Within r2SCAN+rVV10, a (130) slab of BaCaMgAs2 (Cmc21, #36) is found to have a specific surface energy of 0.82 J/m2. A (11-23) slab of Ni2FeSbO6 (R3, #146) was studied in r2SCAN+U (remark: may be polar), where its specific surface energy equals 1.47 J/m2. Within r2SCAN meta-GGA, a (102) slab of Ba2MnO4 (Pnma, #62) is found to have a specific surface energy of 0.65 J/m2. Within r2SCAN meta-GGA, a (011) slab of RbGd2CuTe4 (Cmcm, #63) (remark: may be polar) is found to have a specific surface energy of 0.42 J/m2.